Simulation summary

α-cristobalite SiO2(101) slab bearing 4.9 single silanols (≡Si-OH) per square nanometer of surface, band of the O-H stretch of weakly hydrogen-bonded OH bonded to Si (the lower in wavenumber of 2 such; one mode per cell) at the reacting site after the step O-MoOCl3* + H2O → O-MoOCl2(OH)* + HCl (earlier: MoOCl4 binds at O-H and loses Cl as HCl), lateral cell size 1.6 nm² by PBEsol (remark: not checked against measurements; the product may have lower forms) => IIR per cell (E ⊥ surface) 210 km/mol
gaseous SiClBr3, name: tribromochlorosilane by binary-encounter-Bethe (BEB) theory on Hartree-Fock orbitals with an ωB97M-V threshold (remark: this method missed its lab check) => maximum total electron-impact ionization cross section 16.5 Å²
β-Si3N4(0001) with 6.0 NH2/nm² and 6.0 NH/nm², band of the bend of NH bonded to two Si (mixed with the rock of BH2 bonded to B and N; the 3rd highest in wavenumber of 3 such; one mode per cell) at the reacting site after the step N-H* + B2H6 → N-B2H5* + H2, lateral cell size 1.5 nm² by rev-vdW-DF2 (remark: such values missed their lab check in r2SCAN+rVV10; the product may have lower forms) => harmonic vibrational wavenumber ν̃ 787 1/cm
bilayer of ZrSSe (S-Zr-Se from the bottom) on ZrSSe (Se-Zr-S from the bottom) in AcB CbA stacking, site letters run upward through the stack, cations lowercase and anions uppercase by rev-vdW-DF2 (remark: not checked against measurements) => valence band edge referenced to the upper vacuum level -5.991 eV, conduction band minimum relative to the top vacuum level -5.539 eV
SiC in F-43m, B_Si at the Si core of the 30° Shockley partial dislocation, Burgers vector 1/6⟨112⟩, line along ⟨110⟩, glide plane (111), core structure: glide set, with its core atoms paired along the line, one defect per 12.3 Å of line by dielectric-dependent r²SCAN hybrid on r²SCAN geometries (remark: the same calculation in r2SCAN missed its lab check in Si) => binding energy to the dislocation (positive = attractive) for a mid-gap Fermi level, charge state +1 at the core and -1 in the bulk 2.24 eV
amorphous indium gallium zinc oxide with an atomic ratio of In:Ga:Zn = 2:1:1, O atom (of those within 4 Å) whose 1s level changes most at an O vacancy (charge +2) by LAK with a full core hole on r²SCAN geometries (remark: such values missed their lab check; a learned potential made the glass; some sites aren't minima in HSE06; some sites include a lasting rearrangement of the glass) => O K-edge onset shift relative to the same atom without the defect, averaged over 34 sites -0.11 eV, change in onset energy of an atom's O K-edge absorption on introducing the defect, lowest of 34 sites -1.23 eV, chemical shift of the O K absorption edge onset relative to the same atom with no defect (top of the range over 34 sites) 0.62 eV, SD (1σ) of the shift in O K-edge XANES onset energy over 34 sites 0.40 eV, O K-edge XAS onset shift vs. the same atom without the defect (mean of the 4 sites with 2 In and 1 Ga nearest neighbors) -0.23 eV, mean change in the O K-edge absorption threshold of each atom on introducing the defect, over the 4 O atoms bonded to 2 In, 1 Ga and 1 Zn 0.02 eV
a-In-Ga-O (cation ratio In:Ga = 2:1), O atom (bonded to 2 In and 1 Ga at 1.82 to 2.25 Å), defect-free, melt-quenched sample 6 by r²SCAN with semicore states (remark: such values missed their lab check; a learned potential made the glass) => C_Q (e²qQ/h) of ¹⁷O 5.33 MHz
HF/Si(100) at a coverage of 1.7 HF per nm² (starting from the clean p(2×2) buckled-dimer surface), recoil ejection of SiF from the surface, T = 0 K, supercell area 1.18 nm², one trajectory following a 8.453 eV outward normal recoil of the whole SiF species, with its Si atom 1.50 Å deeper than the topmost atom and 3 Si–Si bonds to the surface by r²SCAN molecular dynamics => kinetic energy of SiF along the surface normal at t = 8.8 fs 7.51 eV, kinetic energy of SiF along the surface normal at t = 19.3 fs 5.30 eV, kinetic energy of SiF along the surface normal at t = 31.3 fs 3.49 eV, kinetic energy of SiF along the surface normal at t = 44.8 fs 2.68 eV, kinetic energy of SiF along the surface normal at t = 61.3 fs 2.06 eV, kinetic energy of SiF along the surface normal at t = 79.3 fs 1.50 eV